Calculated properties

Al2TaNbO8 (Cm) by SevenNet-l3i5 (machine-learned potential) (remark: doubtful: the cell and its end members may not have kept one structure) -> mixing energy relative to AlTaO₄ and AlNbO₄ in the Cmc21 structure 1.342 meV/atom